Relaxed structures from a DFT study of interstitial H near the interface of amorphous SiO2 on monolayer MoS2

They can include metastable forms and reference structures, such as a clean host or a free molecule. Learned potentials proposed many of the starting structures, and made any amorphous part.

A periodic cell (H9Mo16O86S32Si41, charge -1), relaxed in r2SCAN+rVV10:
184
Lattice="12.6898 0 0 0 10.9897 0 0 0 22.2049" pbc="T T T"
S 2.429 2.739 1.532
S 5.603 2.734 1.533
S 8.775 2.727 1.525
S 11.949 2.732 1.522
S 0.847 5.486 1.531
S 4.015 5.479 1.54
S 7.182 5.471 1.538
S 10.363 5.478 1.524
S 5.601 8.228 1.537
S 8.777 8.235 1.529
S 11.942 8.223 1.535
S 0.843 10.974 1.534
S 4.012 10.977 1.535
S 7.185 10.974 1.531
S 10.36 10.968 1.524
S 2.441 8.227 1.565
Mo 0.844 1.819 3.086
Mo 4.016 1.821 3.087
Mo 7.191 1.816 3.088
Mo 10.362 1.813 3.081
Mo 2.429 4.566 3.095
Mo 5.6 4.561 3.096
Mo 8.779 4.557 3.083
Mo 11.947 4.566 3.08
Mo 0.839 7.311 3.096
Mo 4.022 7.305 3.102
Mo 7.197 7.31 3.082
Mo 10.357 7.309 3.086
Mo 2.43 10.069 3.101
Mo 5.6 10.064 3.093
Mo 8.772 10.056 3.087
Mo 11.945 10.058 3.087
S 4.015 0 4.647
S 2.428 2.731 4.648
S 5.604 2.729 4.649
S 8.781 2.728 4.644
S 11.947 2.74 4.626
S 7.196 5.476 4.643
S 10.358 5.474 4.636
S 5.616 8.223 4.639
S 8.772 8.223 4.643
S 11.939 8.227 4.649
S 7.189 10.977 4.648
S 10.353 10.969 4.632
S 0.835 5.478 4.651
S 4.016 5.474 4.657
S 2.429 8.23 4.655
S 0.836 10.982 4.651
H 4.905 8.743 6.935
O 11.032 1.404 7.211
H 11.849 6.768 7.274
O 4.615 9.515 7.432
H 10.848 0.533 7.578
O 10.946 3.987 7.702
O 11.014 6.673 7.746
H 10.177 8.331 7.654
O 9.652 9.149 7.699
O 0.592 2.749 7.931
O 7.185 9.934 8.047
Si 11.655 2.592 8.107
Si 5.643 10.155 8.504
Si 10.818 5.311 8.635
O 5.221 0.713 8.668
Si 8.408 9.115 8.735
O 3.072 2.233 8.82
O 7.963 7.604 9.106
Si 1.53 2.405 9.223
O 9.318 5.372 9.215
Si 4.503 1.878 9.513
O 5.481 3.153 9.47
O 6.604 5.434 9.47
O 11.41 2.311 9.702
O 11.987 5.219 9.743
O 0.945 0.998 9.837
Si 8.014 6.154 9.793
O 5.544 9.457 9.953
O 8.807 9.821 10.123
O 4.036 5.176 10.235
Si 5.518 4.547 10.277
O 1.307 3.562 10.353
O 1.641 6.152 10.403
O 11.24 10.803 10.441
Si 12.168 1.137 10.545
O 3.733 7.705 10.6
Si 0.575 4.969 10.699
Si 3.137 6.276 10.998
O 9.124 1.247 11.102
O 4.265 1.564 11.081
Si 4.506 9.007 11.094
Si 9.732 10.724 11.055
O 8.113 6.101 11.406
O 3.391 10.149 11.36
O 5.863 4.411 11.856
O 10.555 6.015 12.002
O 12.428 1.545 12.087
O 9.142 3.68 12.136
Si 3.674 0.534 12.184
O 6.97 2.157 12.31
Si 8.596 2.161 12.336
O 0.187 5.079 12.28
Si 9.145 5.301 12.36
O 5.402 8.754 12.424
O 3.127 6.088 12.608
O 0.647 10.139 12.611
O 9.749 10.121 12.557
O 2.314 1.142 12.807
O 12.502 7.672 12.817
Si 11.87 6.191 12.935
Si 0.762 0.713 13.046
Si 6.061 3.3 13.011
O 4.793 0.136 13.294
O 7.312 10.335 13.503
O 4.651 2.784 13.615
Si 0.64 8.839 13.572
Si 5.778 9.862 13.562
O 9.037 1.361 13.693
O 2.188 8.322 13.719
Si 8.862 10.722 13.794
O 8.858 5.57 13.91
Si 2.782 6.839 14.005
O 6.887 3.859 14.287
O 11.378 6.018 14.467
O 0.294 0.904 14.567
O 1.617 6.075 14.848
O 4.161 6.906 14.865
O 5.526 9.187 14.995
O 0.015 9.31 14.994
Si 4.045 2.852 15.127
O 2.835 3.888 15.082
Si 9.865 6.057 15.08
O 9.388 10.091 15.16
O 9.248 7.493 15.48
O 3.557 1.399 15.61
Si 4.829 8.002 15.848
Si 0.176 10.764 15.768
Si 6.756 3.594 15.889
Si 1.858 4.866 15.908
O 5.169 3.406 16.162
O 7.553 2.249 16.31
O 9.9 5.017 16.308
Si 9.259 8.915 16.264
O 0.565 4.021 16.382
O 1.664 10.735 16.433
O 3.664 8.678 16.741
O 11.781 0.127 16.829
O 7.346 4.831 16.754
Si 2.707 0.876 16.89
O 5.953 7.416 16.875
O 7.863 9.181 17.077
O 2.566 5.467 17.244
O 10.52 8.768 17.233
O 9.559 0.932 17.422
Si 8.813 4.795 17.489
O 2.01 2.148 17.591
Si 8.355 1.933 17.719
Si 0.668 3.088 17.743
O 3.721 0.134 17.916
Si 6.699 8.427 17.934
O 12.064 2.246 18.003
Si 3.876 9.523 18.112
Si 11.034 0.91 18.248
O 8.929 3.377 18.229
O 9.058 5.971 18.536
O 5.466 9.342 18.526
H 6.742 0.669 18.653
O 0.027 8.336 18.654
Si 11.196 8.951 18.696
O 7.28 1.443 18.838
Si 2.252 5.239 18.838
O 1.063 4.132 18.939
O 2.725 9.006 19.122
O 11.26 10.476 19.146
O 7.448 7.815 19.227
H 4.062 4.012 19.262
H 10.514 1.582 19.495
O 1.797 6.609 19.537
Si 1.377 8.168 19.54
O 3.603 4.78 19.612
Si 8.882 7.134 19.635
O 10.183 8.091 19.672
O 0.955 8.661 21.025
O 8.75 6.531 21.133
H 7.988 5.973 21.311
H 1.666 8.719 21.672

A periodic cell (H9Mo16O86S32Si41, charge -1), relaxed in r2SCAN+rVV10:
184
Lattice="12.6898 0 0 0 10.9897 0 0 0 22.2049" pbc="T T T"
S 0.787 0.044 1.393
S 3.964 0.042 1.378
S 7.14 0.044 1.395
S 10.308 0.04 1.397
S 2.374 2.798 1.382
S 5.558 2.795 1.39
S 8.73 2.79 1.4
S 11.896 2.793 1.392
S 0.794 5.54 1.394
S 3.966 5.537 1.396
S 7.139 5.531 1.41
S 10.32 5.535 1.409
S 2.39 8.27 1.403
S 5.553 8.281 1.398
S 8.73 8.296 1.408
S 11.89 8.276 1.401
Mo 0.796 1.877 2.945
Mo 3.964 1.878 2.933
Mo 2.381 10.114 2.94
Mo 5.549 10.123 2.945
Mo 7.14 1.874 2.953
Mo 10.315 1.872 2.956
Mo 2.381 4.621 2.952
Mo 5.549 4.619 2.957
Mo 8.732 4.617 2.961
Mo 11.902 4.622 2.956
Mo 0.796 7.369 2.954
Mo 3.966 7.362 2.959
Mo 7.148 7.369 2.955
Mo 10.309 7.367 2.963
Mo 8.721 10.117 2.96
Mo 11.895 10.113 2.952
S 0.796 0.044 4.503
S 7.129 0.045 4.512
S 10.307 0.036 4.504
S 3.956 0.058 4.485
S 2.382 2.786 4.502
S 5.546 2.784 4.505
S 8.729 2.784 4.516
S 11.906 2.794 4.5
S 0.796 5.538 4.514
S 3.964 5.531 4.514
S 7.141 5.535 4.513
S 10.314 5.533 4.518
S 2.381 8.291 4.511
S 5.557 8.285 4.495
S 8.723 8.285 4.52
S 11.899 8.284 4.516
H 4.87 9.034 6.601
O 11.196 1.361 7.112
O 4.635 9.769 7.179
H 11.845 6.671 7.286
H 10.816 0.548 7.462
O 11.009 3.94 7.706
H 10.221 8.337 7.722
O 11.055 6.617 7.833
O 9.68 9.144 7.758
O 0.671 2.712 7.971
O 7.169 9.827 8.019
Si 11.728 2.539 8.077
Si 5.616 10.081 8.42
Si 10.851 5.23 8.684
Si 8.402 9.067 8.749
O 5.327 0.62 8.857
O 3.12 2.096 8.948
O 8.035 7.538 9.12
Si 1.561 2.288 9.275
O 9.344 5.279 9.256
O 5.505 3.141 9.499
O 6.626 5.401 9.528
Si 4.585 1.828 9.612
O 11.406 2.197 9.649
O 5.33 9.083 9.655
O 0.922 0.861 9.79
O 11.999 5.088 9.812
Si 8.052 6.097 9.82
O 8.693 9.822 10.145
O 1.3 3.406 10.438
Si 5.552 4.513 10.352
O 4.073 5.149 10.359
O 11.163 10.71 10.408
Si 12.141 1.008 10.487
O 1.648 5.997 10.528
Si 0.572 4.818 10.783
O 3.608 7.628 10.95
Si 4.518 8.926 11.03
Si 9.67 10.687 11.063
O 9.095 1.223 11.155
O 4.441 1.594 11.204
Si 3.111 6.136 11.2
O 3.525 10.181 11.254
O 8.149 6.079 11.434
O 5.921 4.367 11.928
O 12.429 1.366 12.038
O 10.582 5.98 12.048
Si 3.765 0.501 12.184
O 9.161 3.655 12.193
O 5.599 8.841 12.235
Si 8.614 2.14 12.411
O 0.161 4.929 12.36
Si 9.166 5.279 12.397
O 6.992 2.137 12.486
O 0.804 9.996 12.594
O 9.722 10.073 12.563
O 2.359 1.112 12.672
O 3.053 5.811 12.792
Si 0.852 0.598 12.941
O 12.561 7.563 12.871
Si 11.896 6.096 12.991
Si 6.066 3.302 13.136
O 4.762 0.039 13.377
Si 5.825 9.804 13.525
Si 0.759 8.711 13.582
O 7.32 10.383 13.571
O 9.12 1.333 13.743
O 4.643 2.832 13.751
O 2.256 8.112 13.788
Si 8.884 10.703 13.818
O 8.86 5.57 13.941
Si 2.74 6.601 14.188
O 6.888 3.894 14.409
O 0.477 0.839 14.476
O 11.39 5.94 14.518
O 5.597 8.946 14.857
O 4.151 6.72 14.998
O 0.175 9.259 15.001
O 1.554 5.961 15.096
Si 9.882 5.993 15.121
O 9.395 10.047 15.178
Si 4.042 2.867 15.276
O 2.865 3.925 15.383
O 9.307 7.434 15.569
O 3.528 1.388 15.656
Si 0.304 10.745 15.671
Si 4.854 7.901 15.84
Si 6.777 3.619 16.006
O 5.218 3.331 16.307
Si 1.786 4.787 16.26
O 9.882 4.929 16.328
Si 9.26 8.88 16.282
O 7.642 2.302 16.425
O 11.69 0.149 16.484
O 1.601 10.83 16.626
O 3.739 8.732 16.668
O 0.598 3.896 16.833
O 7.357 4.851 16.896
O 5.967 7.37 16.912
Si 2.737 0.941 17.006
O 7.866 9.147 17.088
O 10.529 8.866 17.256
O 2.491 5.576 17.52
Si 8.855 4.835 17.572
O 9.56 0.994 17.669
O 2.163 2.218 17.748
O 3.806 0.135 17.926
Si 11.162 0.835 17.854
Si 8.357 2.028 17.87
Si 6.705 8.393 17.955
O 11.884 2.236 18.054
Si 3.919 9.524 18.074
Si 0.723 2.895 18.371
O 8.962 3.451 18.397
O 9.2 6.082 18.514
O 5.484 9.307 18.545
H 6.623 0.863 18.719
O 0.028 8.484 18.669
Si 11.202 9.069 18.707
O 7.28 1.52 18.966
O 2.735 9.015 19.04
O 11.319 10.665 19.022
Si 2.148 5.385 19.114
O 0.99 4.286 19.273
O 7.472 7.806 19.251
H 0.828 2.018 19.619
H 3.967 4.215 19.606
Si 8.942 7.208 19.643
Si 1.369 8.327 19.597
O 10.174 8.272 19.708
O 1.661 6.769 19.811
O 3.522 5.01 19.912
O 1.023 9.014 21.034
H 0.876 9.966 21.026
O 8.859 6.562 21.119
H 8.078 6.041 21.332

A periodic cell (H9Mo16O86S32Si41, charge -1), relaxed in r2SCAN+rVV10:
184
Lattice="12.6898 0 0 0 10.9897 0 0 0 22.2049" pbc="T T T"
S 2.491 2.701 1.466
S 5.667 2.696 1.465
S 8.838 2.688 1.46
S 12.011 2.693 1.459
S 0.91 5.447 1.468
S 4.08 5.44 1.476
S 7.247 5.432 1.469
S 10.424 5.438 1.464
S 2.505 8.184 1.506
S 5.664 8.184 1.473
S 8.837 8.186 1.462
S 12.001 8.181 1.477
S 0.904 10.937 1.474
S 4.074 10.936 1.467
S 7.246 10.933 1.462
S 10.424 10.928 1.459
Mo 0.907 1.78 3.023
Mo 4.079 1.782 3.019
Mo 7.253 1.775 3.02
Mo 10.424 1.773 3.017
Mo 2.493 4.526 3.031
Mo 5.666 4.521 3.031
Mo 8.838 4.518 3.021
Mo 12.01 4.527 3.016
Mo 0.901 7.27 3.035
Mo 4.086 7.264 3.04
Mo 7.258 7.266 3.02
Mo 10.417 7.268 3.025
Mo 2.492 10.029 3.037
Mo 5.663 10.024 3.025
Mo 8.833 10.014 3.017
Mo 12.007 10.017 3.026
S 2.493 2.692 4.582
S 5.667 2.687 4.582
S 8.841 2.686 4.579
S 12.009 2.702 4.561
S 0.898 5.437 4.588
S 4.081 5.433 4.593
S 7.258 5.436 4.582
S 10.421 5.434 4.575
S 2.492 8.191 4.592
S 5.678 8.185 4.577
S 8.833 8.185 4.58
S 12 8.186 4.589
S 0.899 10.943 4.588
S 7.251 10.936 4.58
S 10.412 10.928 4.566
S 4.078 10.952 4.578
H 4.93 8.8 6.826
O 11.118 1.391 7.119
H 11.788 6.713 7.221
O 4.636 9.552 7.351
H 10.765 0.576 7.491
O 10.963 3.982 7.679
H 10.212 8.362 7.722
O 11.006 6.659 7.781
O 9.679 9.174 7.774
O 0.618 2.749 7.929
O 7.193 9.905 8.049
Si 11.676 2.58 8.055
Si 5.643 10.12 8.48
Si 10.815 5.281 8.647
O 5.248 0.679 8.71
Si 8.406 9.1 8.771
O 3.082 2.175 8.883
O 7.986 7.573 9.103
Si 1.527 2.354 9.229
O 9.316 5.328 9.236
Si 4.538 1.854 9.546
O 5.498 3.141 9.495
O 6.599 5.417 9.517
O 11.368 2.254 9.63
O 0.9 0.934 9.778
O 11.982 5.163 9.759
Si 8.018 6.131 9.807
O 5.501 9.332 9.879
O 8.73 9.806 10.183
Si 5.534 4.516 10.342
O 4.044 5.13 10.312
O 1.281 3.486 10.38
O 11.172 10.761 10.436
Si 12.117 1.083 10.477
O 1.641 6.077 10.451
Si 0.562 4.9 10.722
O 3.688 7.656 10.698
O 4.365 1.548 11.122
Si 3.124 6.211 11.074
Si 4.508 8.963 11.084
Si 9.68 10.71 11.095
O 9.094 1.241 11.151
O 3.43 10.146 11.325
O 8.112 6.11 11.42
O 5.882 4.383 11.924
O 12.409 1.5 12.014
O 10.548 5.982 12.005
Si 3.71 0.513 12.173
O 9.11 3.679 12.178
O 0.167 5.016 12.303
O 6.949 2.139 12.398
Si 8.572 2.159 12.391
Si 9.126 5.302 12.383
O 5.429 8.761 12.403
O 0.69 10.098 12.535
O 9.724 10.119 12.605
O 2.325 1.151 12.695
O 3.099 6.004 12.686
O 12.501 7.628 12.784
Si 0.793 0.688 12.919
Si 11.861 6.149 12.935
Si 6.064 3.297 13.118
O 4.74 0.095 13.355
Si 0.653 8.8 13.502
O 7.28 10.36 13.517
Si 5.764 9.839 13.58
O 9.037 1.365 13.741
O 4.635 2.808 13.72
O 2.18 8.266 13.716
Si 8.826 10.734 13.835
O 8.841 5.62 13.923
Si 2.751 6.783 14.066
O 6.906 3.829 14.386
O 0.385 0.908 14.452
O 11.378 5.994 14.47
O 1.565 6.05 14.918
O 0.022 9.314 14.916
O 4.108 6.88 14.951
O 5.537 9.117 14.992
Si 9.868 6.053 15.098
Si 4.058 2.895 15.245
O 2.807 3.893 15.233
O 9.298 10.11 15.22
O 9.323 7.513 15.521
Si 0.221 10.775 15.616
O 3.536 1.446 15.737
Si 4.792 8.003 15.898
Si 6.798 3.67 16.025
Si 1.782 4.858 16.007
O 5.181 3.463 16.256
O 9.878 5.003 16.314
Si 9.198 8.918 16.309
O 11.716 0.257 16.534
O 0.487 3.988 16.479
O 1.601 10.759 16.453
O 7.638 2.481 16.638
O 7.307 5.057 16.728
O 3.625 8.757 16.731
Si 2.643 0.891 16.966
O 5.866 7.435 16.977
O 7.813 9.123 17.141
O 10.476 8.957 17.277
O 2.419 5.497 17.362
O 9.554 1.27 17.507
Si 8.753 4.991 17.499
O 1.866 2.105 17.69
Si 11.055 0.925 17.86
Si 0.577 3.09 17.86
O 3.605 0.137 18.016
H 6.232 1.407 18.015
Si 6.621 8.45 18.033
O 11.953 2.247 18.216
Si 3.811 9.525 18.154
Si 8.335 2.117 18.303
O 9.1 6.356 18.306
O 8.794 3.757 18.503
O 5.37 9.341 18.602
O 6.865 1.449 18.739
O 12.586 8.593 18.776
Si 11.067 9.182 18.761
Si 2.066 5.316 18.951
O 11.169 10.779 19.041
O 0.949 4.128 19.053
O 2.65 8.946 19.12
O 7.35 7.88 19.364
H 3.997 4.302 19.465
O 1.458 6.661 19.576
Si 8.851 7.271 19.606
Si 1.25 8.263 19.606
H 8.861 1.802 19.696
O 10.022 8.403 19.749
O 3.406 4.983 19.796
H 8.734 5.447 20.841
O 8.879 6.391 20.969
O 0.938 8.808 21.097
H 1.679 8.796 21.714

A periodic cell (H9Mo16O86S32Si41, charge -1), relaxed in r2SCAN+rVV10:
184
Lattice="12.6898 0 0 0 10.9897 0 0 0 22.2049" pbc="T T T"
S 2.47 2.715 1.476
S 5.645 2.71 1.477
S 8.815 2.702 1.471
S 11.989 2.707 1.467
S 7.224 5.446 1.479
S 0.889 5.461 1.476
S 4.059 5.454 1.485
S 10.401 5.453 1.471
S 2.483 8.198 1.513
S 5.642 8.199 1.482
S 8.815 8.202 1.47
S 11.98 8.196 1.484
S 7.224 10.947 1.473
S 10.402 10.942 1.468
S 0.883 10.951 1.482
S 4.052 10.95 1.477
Mo 0.886 1.794 3.032
Mo 4.057 1.795 3.029
Mo 7.231 1.789 3.031
Mo 10.403 1.787 3.026
Mo 2.471 4.54 3.04
Mo 5.644 4.536 3.041
Mo 8.817 4.533 3.03
Mo 11.988 4.542 3.024
Mo 0.879 7.285 3.043
Mo 4.064 7.279 3.048
Mo 7.237 7.281 3.028
Mo 10.396 7.283 3.032
Mo 2.47 10.043 3.045
Mo 5.641 10.037 3.035
Mo 8.811 10.028 3.027
Mo 11.986 10.031 3.034
S 2.47 2.706 4.592
S 5.645 2.701 4.593
S 8.821 2.701 4.588
S 11.988 2.718 4.569
S 4.058 5.447 4.602
S 10.399 5.449 4.582
S 0.876 5.452 4.596
S 7.237 5.45 4.591
S 2.47 8.205 4.601
S 5.656 8.198 4.586
S 8.812 8.199 4.589
S 11.979 8.2 4.596
S 7.229 10.949 4.59
S 10.391 10.941 4.574
S 0.877 10.957 4.597
S 4.056 10.965 4.589
H 4.901 8.792 6.856
O 11.142 1.379 7.103
H 11.82 6.731 7.267
O 4.624 9.56 7.366
H 10.751 0.583 7.479
O 10.963 3.976 7.664
H 10.207 8.362 7.721
O 11.009 6.655 7.78
O 9.673 9.172 7.772
O 0.621 2.751 7.926
Si 11.68 2.576 8.042
O 7.185 9.893 8.056
Si 5.638 10.113 8.498
Si 10.815 5.272 8.639
O 5.25 0.67 8.74
Si 8.403 9.092 8.774
O 3.079 2.159 8.892
O 7.994 7.564 9.106
Si 1.524 2.348 9.229
O 9.314 5.314 9.222
O 5.484 3.145 9.481
O 6.601 5.412 9.496
Si 4.534 1.852 9.561
O 11.357 2.241 9.612
O 11.983 5.146 9.746
O 0.891 0.926 9.766
Si 8.021 6.118 9.803
O 5.499 9.315 9.892
O 8.727 9.8 10.186
Si 5.527 4.523 10.321
O 4.045 5.157 10.286
O 1.279 3.478 10.382
O 1.636 6.069 10.438
O 11.169 10.75 10.438
Si 12.108 1.076 10.463
Si 0.558 4.894 10.719
O 3.652 7.677 10.706
O 4.366 1.571 11.144
Si 3.116 6.216 11.065
Si 4.493 8.97 11.093
Si 9.678 10.699 11.099
O 9.096 1.231 11.156
O 3.434 10.171 11.324
O 8.108 6.083 11.414
O 5.865 4.383 11.901
O 12.405 1.508 11.994
O 10.547 5.988 11.978
Si 3.71 0.528 12.19
O 9.129 3.668 12.176
O 0.162 5.025 12.295
O 6.951 2.143 12.389
Si 8.576 2.155 12.392
Si 9.137 5.295 12.382
O 5.403 8.759 12.419
O 0.699 10.11 12.523
O 9.719 10.107 12.609
O 2.322 1.165 12.711
O 3.101 5.997 12.676
O 12.51 7.643 12.748
Si 0.785 0.701 12.906
Si 11.854 6.169 12.916
Si 6.069 3.309 13.1
O 4.728 0.095 13.378
Si 0.663 8.805 13.48
O 7.269 10.352 13.512
Si 5.753 9.834 13.593
O 9.029 1.352 13.745
O 4.654 2.833 13.744
O 2.189 8.265 13.694
Si 8.816 10.719 13.835
O 8.86 5.609 13.919
Si 2.751 6.78 14.054
O 6.94 3.867 14.336
O 0.341 0.925 14.429
O 11.378 6.04 14.445
O 1.558 6.056 14.903
O 4.105 6.874 14.949
O 0.045 9.32 14.902
O 5.549 9.102 15.006
Si 9.874 6.021 15.118
O 9.277 10.098 15.228
Si 4.104 2.969 15.278
O 2.812 3.913 15.26
O 9.316 7.489 15.523
Si 0.241 10.785 15.591
O 3.631 1.518 15.82
Si 4.791 7.987 15.905
Si 6.858 3.73 15.974
Si 1.763 4.876 16.006
O 5.229 3.633 16.23
O 10.008 4.966 16.296
Si 9.186 8.884 16.304
O 7.446 2.262 16.417
O 1.646 10.808 16.381
O 11.743 0.236 16.542
O 0.476 3.991 16.475
O 3.618 8.756 16.72
O 7.607 4.878 16.761
Si 2.661 0.931 16.97
O 5.848 7.408 17.003
O 7.799 9.115 17.135
O 10.465 8.957 17.273
O 2.374 5.539 17.363
O 9.562 1.217 17.543
O 1.843 2.114 17.693
Si 9.155 4.835 17.738
Si 11.088 0.895 17.865
Si 8.187 2.028 17.856
Si 0.556 3.106 17.861
O 3.566 0.137 18.043
Si 6.62 8.434 18.039
Si 3.796 9.527 18.138
O 11.944 2.232 18.217
O 8.849 6.377 18.306
H 6.625 0.544 18.549
O 8.553 3.443 18.517
H 10.438 4.695 18.54
O 5.38 9.4 18.546
O 12.586 8.598 18.771
Si 11.054 9.154 18.759
O 7.254 1.187 18.885
Si 2.042 5.33 18.953
O 0.939 4.131 19.058
O 2.658 8.914 19.113
O 11.15 10.761 19.05
H 4.06 4.445 19.328
O 7.317 7.999 19.433
O 1.431 6.659 19.615
Si 8.791 7.284 19.614
Si 1.244 8.263 19.61
O 10.012 8.38 19.743
O 3.405 4.998 19.762
H 8.608 5.514 20.924
O 8.829 6.446 21.008
O 0.937 8.845 21.089
H 1.673 8.824 21.712

A periodic cell (H9Mo16O86S32Si41, charge +1), relaxed in r2SCAN+rVV10:
184
Lattice="12.6898 0 0 0 10.9897 0 0 0 22.2049" pbc="T T T"
H 10.482 0 0.253
S 0.97 0.025 1.529
S 4.111 0.024 1.536
S 7.255 0.024 1.522
S 2.532 2.775 1.536
S 5.698 2.77 1.537
S 8.858 2.789 1.516
S 12.065 2.795 1.513
S 0.958 5.525 1.53
S 4.114 5.513 1.544
S 7.269 5.508 1.536
S 10.46 5.528 1.523
S 12.052 8.24 1.53
S 5.69 8.261 1.534
S 8.861 8.251 1.517
S 10.462 0.016 1.612
S 2.546 8.261 1.565
Mo 0.942 1.857 3.087
Mo 4.115 1.853 3.092
Mo 7.291 1.853 3.087
Mo 10.462 1.906 3.065
Mo 2.53 4.602 3.1
Mo 5.697 4.596 3.101
Mo 8.872 4.605 3.08
Mo 12.052 4.616 3.075
Mo 0.942 7.344 3.096
Mo 4.123 7.34 3.105
Mo 7.287 7.344 3.078
Mo 10.454 7.355 3.085
Mo 2.536 10.106 3.104
Mo 5.692 10.098 3.094
Mo 8.825 10.069 3.069
Mo 12.09 10.07 3.076
S 7.282 0.02 4.649
S 10.45 0.019 4.573
S 8.881 2.778 4.643
S 12.046 2.793 4.623
S 7.291 5.518 4.646
S 10.457 5.522 4.635
S 5.714 8.26 4.646
S 8.859 8.26 4.642
S 0.942 0.027 4.656
S 4.117 0.034 4.655
S 2.526 2.766 4.653
S 5.705 2.761 4.653
S 0.937 5.516 4.654
S 4.115 5.51 4.664
S 2.53 8.265 4.658
S 12.044 8.262 4.653
O 11.088 1.422 7.09
H 4.52 8.547 7.265
O 4.523 9.501 7.376
H 10.724 0.624 7.487
O 10.946 4.015 7.652
H 11.972 6.924 7.68
H 10.164 8.35 7.686
O 9.614 9.152 7.69
O 11.047 6.703 7.832
O 0.595 2.768 7.898
Si 11.653 2.61 8.034
O 7.122 9.863 7.967
Si 5.589 10.096 8.448
O 5.22 0.667 8.618
Si 10.803 5.297 8.647
Si 8.351 9.095 8.706
O 3.056 2.163 8.826
O 7.955 7.574 9.085
Si 1.507 2.351 9.192
O 9.288 5.331 9.191
O 5.475 3.13 9.411
Si 4.517 1.839 9.472
O 6.576 5.415 9.46
O 11.345 2.268 9.603
O 0.871 0.932 9.73
O 11.964 5.143 9.756
Si 7.991 6.127 9.774
O 5.498 9.333 9.864
O 8.684 9.846 10.092
O 4.01 5.119 10.227
Si 5.5 4.505 10.256
Si 12.092 1.083 10.435
O 1.276 3.473 10.356
O 1.615 6.071 10.42
O 11.141 10.765 10.377
O 3.683 7.639 10.646
Si 0.552 4.882 10.706
Si 3.11 6.195 11.018
Si 9.645 10.713 11.024
O 9.068 1.246 11.111
O 4.366 1.526 11.05
Si 4.491 8.948 11.055
O 3.408 10.127 11.286
O 8.086 6.084 11.389
O 5.835 4.367 11.842
O 12.387 1.483 11.977
O 10.53 5.978 11.982
Si 3.698 0.506 12.109
O 9.102 3.672 12.17
O 0.155 5 12.287
O 6.938 2.143 12.397
Si 8.562 2.153 12.359
Si 9.111 5.295 12.353
O 5.402 8.744 12.382
O 0.691 10.088 12.486
O 9.681 10.097 12.527
O 2.318 1.156 12.632
O 3.1 5.976 12.632
O 12.492 7.618 12.73
Si 0.791 0.68 12.864
Si 11.852 6.144 12.898
Si 6.022 3.308 13.044
O 4.73 0.103 13.297
Si 0.656 8.784 13.439
Si 5.735 9.838 13.542
O 7.26 10.338 13.512
O 9.028 1.343 13.705
O 4.616 2.801 13.678
O 2.18 8.243 13.658
Si 8.813 10.71 13.77
O 8.835 5.611 13.903
Si 2.742 6.757 14.006
O 6.84 3.922 14.313
O 0.402 0.89 14.409
O 11.373 6.013 14.444
O 1.554 6.031 14.866
O 4.098 6.853 14.901
O 0.026 9.288 14.862
O 5.479 9.138 14.965
Si 9.867 6.056 15.06
Si 4.019 2.871 15.19
O 2.766 3.856 15.191
O 9.323 10.099 15.159
O 9.285 7.487 15.534
Si 0.244 10.743 15.553
O 3.537 1.42 15.705
Si 4.769 7.983 15.84
Si 6.721 3.7 15.915
Si 1.754 4.841 15.956
O 5.144 3.462 16.211
O 9.885 5.011 16.295
Si 9.205 8.923 16.257
O 7.545 2.373 16.389
O 0.46 3.967 16.442
O 1.607 10.72 16.416
O 11.734 0.223 16.487
O 3.612 8.692 16.727
O 7.327 4.937 16.782
Si 2.64 0.86 16.927
O 5.886 7.416 16.89
O 7.82 9.162 17.092
O 10.48 8.946 17.237
O 2.398 5.47 17.314
O 9.57 1.145 17.546
Si 8.804 4.928 17.496
O 1.845 2.066 17.649
Si 11.123 0.86 17.828
Si 8.318 2.117 17.801
Si 0.573 3.07 17.815
Si 6.63 8.43 17.939
O 3.604 0.108 17.983
Si 3.815 9.496 18.12
O 11.935 2.223 18.179
O 8.902 3.545 18.33
O 9.123 6.166 18.464
O 5.405 9.353 18.528
H 6.701 0.841 18.713
O 12.621 8.555 18.735
Si 11.103 9.124 18.711
O 7.321 1.541 18.938
Si 2.068 5.28 18.905
O 0.94 4.099 19.015
O 11.197 10.73 19.021
O 2.684 8.923 19.128
O 7.365 7.836 19.255
H 3.981 4.232 19.376
O 1.487 6.627 19.555
Si 8.845 7.254 19.625
Si 1.281 8.226 19.585
O 3.416 4.924 19.729
O 10.056 8.348 19.701
O 8.806 6.591 21.1
O 0.94 8.766 21.077
H 8.079 5.991 21.289
H 1.681 8.785 21.692
